TlHSO4 (P2_1/c) was studied in r2SCAN+rVV10, where its shortest H–O bond length equals 1.02 Å, its shortest S–O bond length equals 1.44 Å and its shortest Tl–O bond length equals 2.78 Å.
Within r2SCAN, CeNi2 (Fd-3m) is found to have a Ce 5d projected DOS at the Fermi level (states/eV per Ce atom) of 0.58, a Ce 4f projected DOS at the Fermi level (states/eV per Ce atom) of 2.34 and a Ni 3d projected DOS at the Fermi level (states/eV per Ni atom) of 0.53.
PtNi8Sc3 (R3m) was studied in r2SCAN, where its magnetization equals 0.12 T and its spin polarization at the Fermi level equals -38 %.
Within r2SCAN, Li2EuGeO2S2 (C2) is found to have a cell volume per atom of 17 A^3/atom.
Within r2SCAN, CaMgAmNbO6 (Pc) is found to have a shortest Nb–O bond length of 1.97 Å, a shortest Mg–O bond length of 2.06 Å, a shortest Am–O bond length of 2.31 Å and a shortest Ca–O bond length of 2.35 Å.
Within r2SCAN, YB3O6 (Ibam) is found to have an average Y Bader charge of 2.36 e, an average B Bader charge of 2.44 e and an average O Bader charge of -1.61 e.
Ca3Pt2Sn7 (Cmmm) was studied in r2SCAN, where its formation energy per atom equals -0.6 eV atom⁻¹.
Within r2SCAN, InZnPd (I4/mmm) is found to have a C11 of 109 GPa, a C12 of 79.0 GPa, a C13 of 94.8 GPa, a C33 of 161 GPa, a C44 of 28.8 GPa and a C66 of 49.7 GPa.
Zn5Sr3 (C2/m) was studied in r2SCAN, where its ħω_p equals 2.57 eV, its rms band velocity at the Fermi level equals 3.20 ×10⁵ m/s, its resistivity–mean free path product (ρλ) equals 25.9 ×10⁻¹⁶ Ω m², its min. plasma freq. equals 2.21 eV, its max. plasma freq. equals 2.75 eV and its product of resistivity and electron mean free path along the most favourable axis equals 22.8 ×10⁻¹⁶ Ω m².
Within r2SCAN, ScMgCa2Se4 (P2/m) is found to have an imaginary dielectric function ε2 (interband only) at 0.5 eV of 0.96, an imaginary dielectric function ε2 (interband only) at 0.75 eV of 0.39, an imaginary dielectric function ε2 (interband only) at 1 eV of 0.35, an imaginary dielectric function ε2 (interband only) at 1.25 eV of 1.4, an imaginary dielectric function ε2 (interband only) at 1.5 eV of 2.8 and an imaginary dielectric function ε2 (interband only) at 2 eV of 0.87.
MoF4 (P1) was studied in HSE06, where its largest absolute integrated magnetization in any Mo atomic sphere equals 1.00 μB.
La2Mn2O3Se2 (I4/mmm) was studied in r2SCAN+SOC, where its magnetocrystalline anisotropy coefficient equals 0.085 MJ/m³ and its E_MCA equals 0.043 meV per magnetic atom.